First-principles data

## wurtzite-structure AlN containing 16.7 at.% magnesium and 16.7 at.% titanium relative to total cations, (0001) film, in-plane biaxial strain -2%, a single quasi-random Al₃₂Mg₈Ti₈N₄₈ configuration, best (lowest) unconstrained path found for reversing P in 48 f.u.
LDA results
remark: not checked against measurements
ferroelectric switching barrier: 80.8 meV per formula unit

## bare ZrN(100), ordered monolayer of the carboxylic acid C7H6O2 (R-COOH → RCOO* + ½ H2, R = phenyl), 3.82 molecules per nm², 2 per cell
BEEF-vdW on rev-vdW-DF2 geometries results
remark: not checked against measurements
ΔE_rxn per molecule (vs uncoated surface + gas, negative if favourable): -3.10 eV
bare-surface work function Φ_0: 2.71 eV